crystal & case & functional & remark & log10 of the rate coefficient for desorption of the gaseous product in s⁻¹ at 250 °C & log10 of the reaction probability per impingement at T = 250 °C \\
\hline
surface-methylated a-SiO$_2$ mimicking SiOCH (per nm²: 2.8 Si-CH$_3$, 1.4 OH) with O-WCl$_4$* grafted by reaction of WCl$_5$ at O-H* (byproduct HCl) & reaction WCl4* + H2 → WHCl3* + HCl, 10 Pa gas pressure, 1.45 nm² cell & transition-state theory on r2SCAN+rVV10 & not checked against measurements; one patch of a glass that a learned potential made; the reference surface relaxed to a lower form; the slab may have a lower form & 12.0 & -11.9 \\